Computed values

compound	symmetry	method	remark	excess enthalpy over a mechanical mixture of I4mm RuAg2O5 and I4mm RuAu2O5 [meV atom⁻¹]
orthorhombic Ru2AgAu3O10	Pmm2	r2SCAN+D3(BJ)	doubtful: the cell and its end members may not have kept one structure	-30.72
orthorhombic RuAgAuO5	Imm2	r2SCAN+D3(BJ)	-	-71.50